Measurements on bulk FeAsSe (arsenopyrite type, P21/c) find a band gap of 0.6 eV (ceramic, thermal gap, from data at 600-900 K, resistivity versus temperature). HSE06 predicts that the (001) surface of FeAsSe in P21/c (10.8 Å film) has a calculated band gap of 1.17 eV.
When ZrSSe (P-3m1) is measured, the band gap is 1.46 eV (single crystal, n-type, approximate). PBEsol predicts that ZrSSe in Pnma has a calculated band gap of 0.00 eV.
HSE06 gives the (110) surface of Ru2CoCuAl2 in P4/mmm (4.1 Å film) a calculated band gap of 0.00 eV.
mTASK gives GaIn2Bi2SbSe9 in Cm (remark: doubtful: the cells may differ in a second way, such as a distortion that only some of them made, so their differences needn't come from the stated change) a calculated band gap of 1.18 eV.
As measured, bulk CdTe (phase not stated) has a band gap of 1.44 eV (300 K, direct; zincblende and wurtzite not distinguished). HISS+SOC predicts that the (010) surface of CdTe in Pbca (13.8 Å film) has a calculated band gap of 2.19 eV.
HSE06 predicts that the (111) surface of Ir2Si in Fm-3m (12.9 Å film) has a calculated band gap of 0.00 eV.
LDA gives KNa2YCl6 in R-3 a calculated band gap of 5.15 eV.
r²SCAN gives the (010) facet of CuLaO3 in Pbcm (6.3 Å film) a calculated band gap of 0.92 eV.